Computed values

Compound & Symmetry & System & Method & Remark & Result \\
\hline
AgCd2GaO4 & I-42m & - & HSE06 & - & calculated minimum direct band gap 1.26 eV \\
orthorhombic Al7 Cu24 Pb1 & Imm2 & - & LDA & - & formation energy per atom -0.1 eV/atom \\
Bi7RhBr8 & P21/c & interstitial Na & the study of a defect (r²SCAN+rVV10, against HSE06's band edges) & - & energy of formation of the defect with the Fermi energy at the gap centre, in the growth limit that favours it 0.62 eV; energy to form the interstitial from its elemental reservoir at a mid-gap Fermi level -1.94 eV \\
Ga7Ti8VF48 & P-1 & - & r²SCAN+U & - & calculated density 3.77 g/cm3; formation energy ΔE$_{cp}$ relative to the most competing phases 0 meV/atom \\
triclinic Ca16 Cr15 O48 Ta1 & P$\bar{1}$ & - & r²SCAN+U & - & cell volume per atom 11 Å^3/atom \\
orthorhombic Mo1 O3 Y1 & Pnma & - & r²SCAN+U & - & OH adsorption free energy -1.10 eV; OER overpotential 1.69 V; ΔG_O* − ΔG_OH* 0.26 eV; absolute deviation of ΔG_O − ΔG_OH from 1.6 eV 1.34 eV \\
monoclinic Cu2 S2 Se2 Si1 Zn1 & Pc & - & r²SCAN & - & formation energy per atom -0.6 eV/atom \\
monoclinic Cu8 Ge3 & C2/m & - & r²SCAN & - & formation energy per atom 0.1 eV/atom \\
monoclinic Al2 I1 Li1 Te3 & Cm & - & r²SCAN+rVV10 & - & cell volume per atom 32 Å^3/atom \\
trigonal C1 Nb2 & P$\bar{3}$m1 & - & r²SCAN & - & magnetization M 0.0 μ_B/atom \\
BaW2O6 & C2/m & - & HSE06 & - & magnetization M 0.0 μ_B/atom \\
monoclinic Ag1 O8 Tm1 W2 & P2/c & - & G0W0 from r²SCAN & 4f levels left out & calculated G0W0 band gap 3.42 eV \\